DFT results

Within DFT (r2SCAN), a complex of hydrogen with silicon-site nitrogen close to where SiO2 meets (001)-oriented Si (at a depth of 2.8 Å in the Si from interface 1) (remark: one site in one model; includes a wider rearrangement of the stack; not checked against measurements) is found to have a defect binding energy (positive if binding is favorable) relative to H_i placed 7.1 Å inside the Si, with the Fermi energy at the VBM of Si of 1.85 eV, a H binding energy referenced to an interstitial site 7.1 Å inside the Si (Fermi level at the center of the Si bandgap, positive if favorable) of 2.17 eV and an energy gained on trapping H from an interstitial site 7.1 Å deep in the Si with EF at the bottom of the Si conduction band of 1.81 eV.